First-principles data

* surface step Al(CH3)2* + RhF6* → Al(CH3)2F* + RhF5* on the Al/Rh-terminated (110) face of RhAl: RPBE//rev-vdW-DF2 (remark: only an estimate, as no saddle converged; the top lies below the separated reactants or products) reaction barrier referenced to the separately adsorbed reactants -1.35 eV
* cyclo[C(C(C)(CH2))CH(O)CHC(C)CHCH]_ad + O_ad → cyclo[C(C(C)(CH2))CH(O)CC(C)CHCH]_ad + OH_ad on the (0001) surface of Ru: optB88-vdW//rev-vdW-DF2 (remark: the same calculation in rev-vdW-DF2 missed its lab check) reaction barrier referenced to the separately adsorbed reactants 2.21 eV
* Langmuir–Hinshelwood step MoO2F2* + AlH3* → AlH3F* + MoO2F* on Mo(110): optB88-vdW//rev-vdW-DF2 (remark: the same calculation in rev-vdW-DF2 missed its lab check; a much lower path may exist; DFT didn't follow the whole path; a reactant or product has no intact minimum) reaction barrier referenced to the separately adsorbed reactants 1.24 eV
* elementary step CHCHCCHCHO* + O* → CHCHCCHCO* + OH* on Cu(111): optB88-vdW//rev-vdW-DF2 (remark: the same calculation in rev-vdW-DF2 missed its lab check) reaction barrier referenced to the separately adsorbed reactants 1.19 eV
* the reaction ScCp2Cl* + H* → ScCpCl* + CpH* on Al/Sc-terminated Al3Sc(111): rev-vdW-DF2 (remark: this method missed its lab check; DFT didn't follow the whole path; an earlier saddle may be higher) reaction barrier referenced to the separately adsorbed reactants 0.63 eV
* elementary step Rh(CH2CHCH2)(CO)2* + O* → Rh(CH2CHCH2)(CO)* + CO2* on Rh(211): r2SCAN+rVV10//rev-vdW-DF2 (remark: the same calculation in rev-vdW-DF2 missed its lab check; the saddle is only one stage's, and another may be higher; DFT didn't follow the whole path; the slab's lower magnetic state isn't used) reaction barrier referenced to the separately adsorbed reactants 1.56 eV
* elementary step Ni(CO)4* + O* → Ni(CO)3* + CO2* on Ni(111): r2SCAN+rVV10//rev-vdW-DF2 (remark: the same calculation in rev-vdW-DF2 missed its lab check; the barrier may be far too high, as the path may not begin at the reactant's lowest pose; only an estimate, as no saddle converged; a reactant or product has no intact minimum) reaction barrier referenced to the separately adsorbed reactants 1.06 eV
* reaction Ir(acac)(CO)2* + H* → Ir(CO)2* + Hacac* on Ir(211), Hacac: acetylacetone (enol), acac: acetylacetonate: rev-vdW-DF2 (remark: this method missed its lab check) reaction barrier referenced to the separately adsorbed reactants 1.92 eV
* Langmuir–Hinshelwood step WOCl4* + AlH2* → WOCl3* + AlH2Cl* on W(110): optB88-vdW//rev-vdW-DF2 (remark: the same calculation in rev-vdW-DF2 missed its lab check; close to its periodic image, so may depend on the cell's size; the barrier may be far too high, as the path may not begin at the reactant's lowest pose; only an estimate, as no saddle converged) reaction barrier referenced to the separately adsorbed reactants 0.60 eV
* reaction RuCl4* + Si* → RuCl3* + SiCl* on Ru/Si-terminated CsCl-type RuSi(110): rev-vdW-DF2 (remark: this method missed its lab check; the barrier may be too low, as DFT didn't follow the whole path) reaction barrier referenced to the separately adsorbed reactants 0.48 eV
* reaction TiCpCl3* + H* → TiCl3* + CpH* on Al-terminated Al3Ti(110): optB88-vdW//rev-vdW-DF2 (remark: the same calculation in rev-vdW-DF2 missed its lab check; the path may rise further; a lower minimum lies just before the saddle; only an estimate, as no saddle converged; the top lies below the separated reactants or products) reaction barrier referenced to the separately adsorbed reactants -0.06 eV
* Al(CH3)2ClI + TaI4 → Ta(CH3)I4 + Al(CH3)ClI reaction with all species adsorbed on Al-terminated Al3Ta(110): RPBE//rev-vdW-DF2 (remark: only an estimate, as no saddle converged) reaction barrier referenced to the separately adsorbed reactants 2.44 eV
* formation of TiBr3* and H2* from TiHBr3* and H* on Al-terminated γ-TiAl(110): r2SCAN+rVV10//rev-vdW-DF2 (remark: the same calculation in rev-vdW-DF2 missed its lab check; the saddle is only one stage's, and another may be higher; a lower path, on which other bonds change too, may exist; DFT didn't follow the whole path; the slab's lower magnetic state isn't used) reaction barrier referenced to the separately adsorbed reactants 1.54 eV
* elementary step CCHCHO* + O* → CCHCO* + OH* on Co(0001): rev-vdW-DF2 (remark: this method missed its lab check) reaction barrier referenced to the separately adsorbed reactants 1.35 eV
* the reaction NH* + O* → OH* + N* on N/Ti-terminated TiN(100): optB88-vdW//rev-vdW-DF2 (remark: the same calculation in rev-vdW-DF2 missed its lab check) reaction barrier referenced to the separately adsorbed reactants 1.38 eV
* surface step Al(C2H5)2* + IrF6* → Al(C2H5)2F* + IrF5* on the Al/Ir-terminated (110) face of IrAl: r2SCAN+rVV10//rev-vdW-DF2 (remark: the same calculation in rev-vdW-DF2 missed its lab check; the surface itself rearranges) reaction barrier referenced to the separately adsorbed reactants 0.36 eV